{"compound": "Ba3Hf2O7", "space_group": "I4/mmm", "method": "revPBE0", "calculated band-gap energy [eV]": 6.0}